- H elimination from cyclo[CH2CH2CHCHCH]* on Ru(10-15) to give CpH* + H*: optB88-vdW//rev-vdW-DF2 (remark: the same calculation in rev-vdW-DF2 missed its lab check) transition-state energy relative to the adsorbed reactant 0.26 eV
- elementary step SiHOH* + * → SiOH* + H* on Mo(110): r2SCAN+rVV10//rev-vdW-DF2 (remark: the same calculation in rev-vdW-DF2 missed its lab check) transition-state energy relative to the adsorbed reactant 0.02 eV